DFT results

We ran r2SCAN+rVV10 on the etch step (*Si)2(*SiH)SiH + H(g) → (*Si)2SiH2 + *SiH• (H• breaking the Si-Si dimer bond) on Si(100)-(2×1), with one H on each dimer atom (1.18 nm² cell) (remark: not checked against measurements) and found that its reaction energy ΔEr from the isolated reactants to the product is -1.31 eV.
We ran r2SCAN on solute Co atoms in TaSi2 (tantalum disilicide) (P6_222) (rich limits set by the pure elements or spontaneous vacancies, ignoring other compounds) (remark: this method missed its lab check) and found that its activation energy for Si-vacancy-mediated diffusion at equilibrium under Ta-rich conditions, referenced to the most stable site is 2.07 eV and its Si-rich equilibrium activation enthalpy of diffusion via V_Si, with its most stable site as the zero of energy is 2.80 eV.
We ran r2SCAN + Boltzmann transport with a constant relaxation time on Y4C5 (Pbam) (r2SCAN structure, axes c < a < b) (remark: this method missed its lab check on Hall coefficients for a constant mean free path) and found that its weak-field ordinary Hall coefficient at 295 K with the magnetic field along the a axis is -3.85 ×10⁻¹⁰ m³/C, its ordinary Hall coefficient for B ∥ b and ωcτ ≪ 1 at 295 K (RH < 0 for electrons) is -3.68 ×10⁻¹⁰ m³/C, its low-field ordinary Hall coefficient RH at 295 K for B ∥ c is 11.2 ×10⁻¹⁰ m³/C and its orientationally averaged weak-field ordinary Hall coefficient at 295 K is 1.23 ×10⁻¹⁰ m³/C.
We ran r2SCAN molecular dynamics on the recoil ejection of H from the surface of Ru(0001), with a full layer of H in fcc hollows (kick along the outward normal to the H atom, which has 3 H-Ru bonds to the surface and is outermost, 1.01 nm² cell at 0 K, one trajectory after a recoil of 2.982 eV) and found that its H kinetic energy perpendicular to the surface at 2.33 fs is 2.39 eV, its H kinetic energy perpendicular to the surface at 5.17 fs is 1.27 eV, its H kinetic energy perpendicular to the surface at 9.47 fs is 0.47 eV and its H kinetic energy perpendicular to the surface at 14.95 fs is 0.24 eV.
When an O atom (bonded to 1 In and 3 Zn; to 1 In and 2 Zn without the defect; 3.10 Å from the defect) at an O vacancy (charge +2; the missing O was bonded to 1 In and 2 Ga; nearest metals In at 2.1 Å, Ga at 2.6 Å, Ga at 2.7 Å, Ga at 2.8 Å and Zn at 3.0 Å) in amorphous-phase InGaZnO4 is calculated with r2SCAN (remark: not checked against measurements; a learned potential made the glass; includes a lasting rearrangement of the glass; without the cell's charged background, about 0.2 eV higher per unit of positive charge; with the core hole its sign may differ), the initial-state contribution to the O 1s binding energy shift from the average over O atoms in the defect-free film is -0.17 eV and the defect-induced initial-state shift in the O 1s binding energy of the same atom is 0.51 eV.
We ran rev-vdW-DF2 on cyclo[CH(SiI3)CHCHCHCH] in the adsorbed state on the (210) facet of TiSi terminated by silicon (Miller indices for b < c < a) (remark: this method missed its lab check on binding energies) and found that its adsorption free energy in the harmonic approximation at 200 °C and 10 Pa is -0.76 eV, its adsorption free energy in the harmonic approximation at 300 °C and 10 Pa is -0.48 eV and its adsorption free energy in the harmonic approximation at 400 °C and 10 Pa is -0.19 eV.
We ran RPBE on CoSi2 (cobalt disilicide) (Fm-3m) (fluorite-type structure, under a constant hydrostatic pressure of 8 GPa, in tension along [100], other stresses relaxed, stress and strain counted from the hydrostatic state) (remark: past the first instability in r2SCAN) and found that its true tensile stress σ at ε = 30% is 30.1 GPa, its true tensile stress σ at ε = 32.5% is 32.4 GPa, its true tensile stress σ at ε = 35% is 34.5 GPa, its true tensile stress σ at ε = 37.5% is 36.3 GPa, its true tensile stress σ at ε = 40% is 37.8 GPa and its true tensile stress σ at ε = 42.5% is 39.0 GPa.
When a free-standing (10-10) film of 6 cation layers cut from wurtzite (P63mc) GaN (in-plane lattice relaxed, with areas as cut, bare) is calculated with r2SCAN+rVV10 (remark: this method missed its lab check), the interlayer relaxation between cation layers 1 and 2 relative to the bulk (numbered from the surface, averaged over both faces) is -3.1 %, the interlayer relaxation between cation layers 2 and 3 relative to the bulk (numbered from the surface, averaged over both faces) is -0.9 % and the interlayer relaxation between cation layers 3 and 4 relative to the bulk (numbered from the surface, averaged over both faces) is -0.6 %.
We ran ωB97M-V//ωB97X-D3(BJ) on gaseous C6H5FN (SMILES [NH]c1ccc(F)cc1) (remark: not checked against measurements) and found that its AIE is 7.85 eV.
We ran HSE06 on CsCl-type TlLa (r2SCAN structure) and found that its ρ₀ × λ, isotropic constant electron mean free path is 26.6 ×10⁻¹⁶ Ω m².
We ran HSE06 on r2SCAN geometries on an In atom (bonded to 5 O at 2.12 to 2.18 Å) in amorphous oxide with a metal composition of In:Ga:Zn = 2:2:1 (defect-free, quenched sample 1) (remark: such values missed their lab check, which had only other elements; a learned potential made the glass) and found that its ¹¹⁵In nuclear quadrupole coupling constant (C_Q) is 313 MHz.
When 4H-SiC (space group P6₃mc) in which In replaces 6.25% of the C atoms (3.0×10²¹ cm⁻³) (periodic array of neutral dopants, site beside 4 Si (hexagonal), at the undoped r2SCAN lattice, site symmetry 3m, no spin-orbit coupling) is calculated with r2SCAN (remark: not checked against measurements; another form is close in energy, and other methods may prefer it; the conduction band edge is ill-defined), the shift of the lowest split CBM level upon doping is -2.641 eV, the spectral weight of the lowest CBM-derived level is 11 %, the doping-induced shift of the second-lowest level of the split conduction band edge is 0.014 eV, the unfolding weight of the second CBM sublevel in order of increasing energy is 13 %, the doping-induced shift of the third-lowest sublevel of the split conduction band edge is 0.172 eV and the spectral weight of the third-lowest level into which the conduction band edge splits is 41 %.
When (cyclopentadienyl)tris(dimethylamido)hafnium adsorbed on a full inhibitor layer of butylphosphonic acid (bound by BuPO3H2 + OH* → PC4H10O3* + H2O; 3.4 per nm²) on amorphous SiO2 surface with an OH density of 4.1 nm⁻² (1.45 nm² cell) is calculated with transition-state theory on rev-vdW-DF2//r2SCAN+rVV10 (remark: not checked against measurements; one patch of a glass that a learned potential made; the slab has a lower form; with estimated vibrations), the log10 of the first-order rate constant for molecular desorption in s⁻¹ at 150 °C is 12.9.
When the Na interstitial (Na_i) in wurtzite aluminum nitride (charge +1, no free-carrier scattering, 1e20 defects/cm³) is calculated with PBEsol (partly with r2SCAN force constants) + T-matrix and Boltzmann transport (remark: the same calculation in r2SCAN missed its lab check on dopants that give free carriers; the defect's scattering is probably a little low), the average rate of phonon scattering by defects at 2 THz from bond-stiffness changes alone is 0.19 ns⁻¹, the average rate of phonon scattering by defects at 3 THz from bond-stiffness changes alone is 0.98 ns⁻¹, the average rate of phonon scattering by defects at 4 THz from bond-stiffness changes alone is 3.1 ns⁻¹, the average rate of phonon scattering by defects at 6 THz from bond-stiffness changes alone is 41 ns⁻¹, the average rate of phonon scattering by defects at 8 THz from bond-stiffness changes alone is 100 ns⁻¹ and the average rate of phonon scattering by defects at 12 THz from bond-stiffness changes alone is 130 ns⁻¹.
When the Sn–N complex (Sn_Hf–N_i) in baddeleyite-type hafnium oxide (charge +1, C1 symmetry, local vibrational mode: the only one) is calculated with r2SCAN (remark: its lab check passed, but had no case like this), the harm. freq. is 886 cm⁻¹, the localised-mode wavenumber in the harmonic approximation for ¹⁵N rather than ¹⁴N on the defect's N site is 871 cm⁻¹ and the harmonic vibrational frequency with ¹⁸O substituted for ¹⁶O at an O site 1.45 Å from the defect N atom is 870 cm⁻¹.
We ran r2SCAN+rVV10 on the ligand transfer F* + Si(CH3)4 → CH3* + SiF(CH3)3, which hands CH3 to a top Ga atom (originally bonded to 3 F and 2 O) on fluorinated β-Ga2O3(010), θ(F) = 11.6 nm⁻² (1.37 nm² cell) (remark: the product has a lower form; the surface is metastable, as it has a lower form) and found that its d(C–Ga) of the new bond in the product is 1.94 Å.
We ran r2SCAN-D4//ωB97X-D3(BJ) on the gas-phase ion-pair formation e⁻ + SbH2(OEt) → SbH(OEt)⁺ + H⁻ + e⁻ (remark: not checked against measurements) and found that its thermodynamic energy threshold E_thr at 0 K is 9.64 eV.
We ran HSE06 on r2SCAN geometries on C on As's site at the antiphase boundary on (110) in InAs (F-43m) (after sliding sideways from the ideal structure, charge -1) (remark: not checked against measurements; the reference site may not be converged) and found that its E_seg at the site nearest the fault plane, negative for binding is -0.057 eV and its minimum segregation energy among sites near the fault, negative if attractive is -0.065 eV.
We ran r2SCAN-D4//ωB97X-D3(BJ) on gaseous ReOBr⁺ (quartet, cation of: bromooxorhenium) (remark: the doublet is spin-contaminated, so the true gap may differ much) and found that its ΔE_elec (doublet − quartet) is 0.37 eV.
When a Be-on-C substitution (Be_C) in 4H-silicon carbide (on the quasi-cubic site of C, net spin 0 μB at charge +2 and 1 μB at charge +1, in a metastable form at charge +1) is calculated with DD-r2SCAN (remark: it has rearranged away from the named sites; one charge is never the lowest (negative U)), the configuration coordinate displacement ΔQ for the +2/+1 transition is 1.64 amu^½ Å and the max. atomic displacement, +2/+1 is 0.18 Å.
When S at the asymmetric 52.2° grain boundary (3 -4 0)/(2 -11 10) (Σ75) in fcc Cu (lowest arrangement found, 8.34 solute atoms per nm²) is calculated with r2SCAN + Landauer transport (remark: this method missed its lab check on pure metals' clean boundaries; the solute changed the boundary's structure; a lower structure may exist), the added area-specific resistance vs. the undoped boundary is 1.341 fΩ m², the RA product is 1.54 fΩ m², the mean electron reflectance is 64.2 % and the Landauer conductance per unit cross-sectional area is 0.4178 ×10¹⁵ S/m².
We ran r2SCAN+rVV10 on strontium-doped monoclinic HfO2 (P21/c) with a dopant cation fraction of 6.25%, compensating oxygen vacancies at a site fraction of 3.12% and the dopants filling neighboring cation planes one by one along the polar phase's c direction (stress-free, Hf30Sr2O62 cell) (remark: not checked against measurements) and found that its mean electronic dielectric constant is 4.47.
We ran RPBE on the (30-31)-twin boundary in WC-prototype MoP (remark: not checked against measurements; the cut leaves faces that lie above the crystal's plain ones) and found that its work of separation, W_sep is 2.92 J/m2.
When Sn-doped Si3Ge (P-4m2, 6.25% of Ge sites substituted, 7.5×10²⁰ cm⁻³) (ordered alloy, periodic array of neutral dopants, at the undoped r2SCAN lattice, no spin-orbit coupling) is calculated with LAK on r2SCAN geometries (remark: not checked against measurements), the cell volume times rms matrix element of the dopant potential between conduction states separated by 0.57 Å⁻¹ and lying 0.21 eV from the band edge is 3 eV Å³.
When Pca2₁ ZrO2 with 6.25% Sc on cation sites, compensated by vacancies on 1.56% of O sites (stress-free, one quasi-random Zr30Sc2O63 cell, single domain, axis 1 the long one and 3 along the polarization as counted from fluorite) is calculated with LDA (remark: not checked against measurements), the d33 is -3.1 pm/V, the d31 is 0.0 pm/V, the d32 is -3.0 pm/V, the d15 is -1.5 pm/V, the d24 is 9.8 pm/V and the clamped-film piezoelectric coefficient d33,f along c is -4.13 pm/V.
We ran rev-vdW-DF2 on gaseous Ga(C9H11F6N2O)(Me)2 (C9H11F6N2O has SMILES CN(C)CCN=C(C=C([O-])C(F)(F)F)C(F)(F)F) (from the crystal with space group P21/c, 4 formula units per primitive cell, hypothetical packing copied from the In analogue, an ordered model of a disordered crystal) and found that its permanent dipole moment is 6.96 D, its lowest normal-mode frequency (harmonic) is 19 cm⁻¹, its average Ga-O bond distance is 2.126 Å, its average Ga-N bond distance is 2.248 Å and its average Ga-C bond distance is 1.973 Å.
When a surface Ir atom (bonded to 9 Ir, and to O of the adsorbate; 1.2 Å below the adsorbate-free surface's top heavy atom) beside intact adsorbed O3 on Ir(111)-(2×2) with 0.25 ML of O in fcc sites (coverage 0.98 per nm²) is calculated with PBEsol ΔSCF on r2SCAN+rVV10 geometries (remark: at best metastable, as a reacted form is lower), the Ir 4f7/2 BE (vs. EF, one-point calibration to experiment) is 60.79 eV and the XPS chemical shift of Ir 4f7/2 from the substrate component is -0.01 eV.
When dissociative ionization of gaseous AlCl2(NH3) to AlCl2⁺ + NH3 + 2e⁻ by electron impact is calculated with r2SCAN-D4//ωB97X-D3(BJ) (remark: not checked against measurements), the thermodynamic energy threshold E_thr at 0 K is 9.16 eV.
We ran PBEsol on the band of the O-H stretch of hydrogen-bonded OH bonded to two Al and Hf (2 modes per cell) at the reacting site after the step O-H* + Hf(MeCp)2Me(OMe) → O-Hf(MeCp)2(OMe)* + CH4 on hydroxylated alpha-Al2O3 (0001) carrying 15.3 × 10¹⁴ bridging OH/cm² (1.4 nm² cell) (remark: the product may have lower forms) and found that its average interatomic distance in the bonds that stretch is 0.999 Å.
When a Zn atom (bonded to 4 O; 3.29 Å from the defect) at an O vacancy holding one H (charge -1; as H on metal; the missing O was bonded to 1 In, 2 Ga and 1 Zn; nearest metals Zn at 1.8 Å, In at 2.2 Å, Ga at 2.4 Å, Ga at 3.1 Å and Zn at 3.4 Å) in amorphous oxide with a metal composition of In:Ga:Zn = 1:2:1 is calculated with HSE06 on r2SCAN geometries (remark: such values missed their lab check; a learned potential made the glass; it may ionize in a larger cell; metals trap two of the electrons, and in HSE06 such forms are almost never as stable as charge +1), the ⁶⁷Zn quadrupole coupling constant (C_Q) is 31.7 MHz.
When the reaction [Ru(C6H5N3)(H2O)5]²⁺ ⇌ [Ru(C6H4N3)(H2O)5]⁺ + H⁺ in aqueous solution (ligand, in any protonation state: benzotriazole) is calculated with ωB97M-V/SMD//B3LYP-D4 with no outer waters and a literature proton hydration energy (remark: this method missed its lab check; the method's mean absolute error on like measurements is 4.1 log units), the acid dissociation exponent at 25 °C is 2.4 and the ΔrG⦵(25 °C) is 14.0 kJ mol⁻¹.
We ran r2SCAN on a Si-on-O substitution (Si_O) in B-niobium pentoxide (on the 8f site with 2 Nb neighbours at a mean 1.94 Å) and found that its closest silicon–oxygen distance, charge state +6 is 1.72 Å, its off-center displacement of Si (charge state +6) is 2.08 Å, its closest silicon–oxygen distance, charge state +4 is 1.74 Å and its off-center displacement of Si (charge state +4) is 2.00 Å.